First-principles data

With r2SCAN ΔSCF on r2SCAN+rVV10 geometries, we obtain for a surface Co atom (bonded to 9 Co, and to Ti of the adsorbate; level with the adsorbate-free surface's top heavy atom; one of 2 alike) beside the adsorbed product of the step Ti(NMe2)4 → Ti(NMe2)3* + NMe2* on clean Co(0001) (areal coverage of 1.19 per square nanometer) (remark: its lab check passed, but had no case like this; the product may have lower forms; about the mean of a spin-split line) an E_B(Co 2p3/2) − E_B(substrate Co 2p3/2) of -0.01 eV, a Co 2p3/2 CLS in the initial-state approximation, relative to the substrate peak of -0.14 eV and a final-state component of the Co 2p3/2 CLS (referenced to the substrate line) of 0.13 eV.